Calculated properties

Formula & Symmetry & System & Theory & Remark & E$_f$ [eV] \\
\hline
SrAs & Immm & neutral arsenic vacancy defect (Vac$_{\mathrm{As}}$), 32-atom supercell, Sr-rich conditions & mBEEF & - & -0.27 \\
Mg$_3$TiRh$_4$ & P4/mmm & neutral titanium-on-magnesium antisite (Ti$_{\mathrm{Mg}}$) (site 2 of 3), 32-site supercell, all Δμ = 0 relative to the elemental phases & HSE06 & doubtful: it includes the strain energy of another functional's geometry & -1.76 \\